DFT results

MS1 run on (110) GaOsNbMg surface (space group F-43m), 15.5 Å thick film (remark: doubtful: it includes the strain energy of another functional's geometry) finished: surface energy = 2.1 J/m2
r²SCAN+SOC run on (100) Mo4V3 surface (space group I4/mmm), 4.6 Å thick film (remark: doubtful: it includes the strain energy of another functional's geometry) finished: surface energy = 3.4 J/m2
PET-OMAD-S (machine-learned potential) run on In5N4P (space group R3m), (11-20) surface, 5.4 Å film finished: surface energy = 1.1 J/m2
LDA run on (110) Mn2NbHf surface (space group P4/mmm), 4.3 Å thick film (remark: doubtful: it includes the strain energy of another functional's geometry) finished: surface energy = 2.6 J/m2